tetragonal HgCdTe2(001) [zincblende (100)]/trirutile MgSb2O6(100) junction; r²SCAN+rVV10 with HSE06 band edges; ΔEv (HgCdTe2 relative to MgSb2O6): 3.53 eV; ΔEc (HgCdTe2 relative to MgSb2O6): 0.695 eV
cubic K2PtCl6(100)/tetragonal SnO2(100) junction, fit 2; r²SCAN+rVV10 with HSE06 band edges; ΔEv (K2PtCl6 relative to SnO2): 1.80 eV; ΔEc (K2PtCl6 relative to SnO2): 1.87 eV
orthorhombic GeSe(001)/tetragonal AlInP2(001) [zincblende (100)] junction; r²SCAN+rVV10 with HSE06 band edges; ΔEv (GeSe relative to AlInP2): 0.315 eV; ΔEc (GeSe relative to AlInP2): -0.540 eV
cubic CdS(110)/cubic Y3Al5O12(110) junction; r²SCAN+rVV10 with HSE06 band edges; ΔEv (CdS relative to Y3Al5O12): 1.78 eV; ΔEc (CdS relative to Y3Al5O12): -2.35 eV
cubic InP(110)/cubic BAs(110) junction; r²SCAN+rVV10 with HSE06 band edges; ΔEv (InP relative to BAs): -0.888 eV; ΔEc (InP relative to BAs): -1.26 eV
cubic AlP(111)A/trigonal MgBr2(0001) junction, fit 2; r²SCAN+rVV10 with HSE06 band edges; ΔEv (AlP relative to MgBr2): 3.30 eV; ΔEc (AlP relative to MgBr2): 0.105 eV
orthorhombic perovskite NdGaO3(001)/tetragonal CuGaSe2(110) junction; r²SCAN+rVV10 with HSE06 band edges (remark: 4f levels left out); ΔEv (NdGaO3 relative to CuGaSe2): -3.13 eV; ΔEc (NdGaO3 relative to CuGaSe2): 1.18 eV
Pna21 MgSiN2(100) on P42/mnm SnO2(100); r²SCAN+rVV10 with HSE06 band edges; ΔEv (MgSiN2 relative to SnO2): 1.20 eV; ΔEc (MgSiN2 relative to SnO2): 3.93 eV
Pnma Sr2Si(100) on 4H SiC(10-10); r²SCAN+rVV10 with HSE06 band edges; ΔEv (Sr2Si relative to SiC): 1.24 eV; ΔEc (Sr2Si relative to SiC): -1.11 eV
hexagonal Ba4Ta2O9(10-12)/orthorhombic ScAlN2(010) [wurtzite (10-10)] junction, fit 3; r²SCAN+rVV10 with HSE06 band edges; ΔEv (Ba4Ta2O9 relative to ScAlN2): -1.94 eV; ΔEc (Ba4Ta2O9 relative to ScAlN2): -0.550 eV
cubic ZnS(100)/B1 KF(100) junction; r²SCAN+rVV10 with HSE06 band edges; ΔEv (ZnS relative to KF): 3.82 eV; ΔEc (ZnS relative to KF): -1.18 eV
orthorhombic Ba2ZnSb2(010)/HfO2(001) [Pbca] junction, fit 2; r²SCAN+rVV10 with HSE06 band edges; ΔEv (Ba2ZnSb2 relative to HfO2): 4.91 eV; ΔEc (Ba2ZnSb2 relative to HfO2): -0.489 eV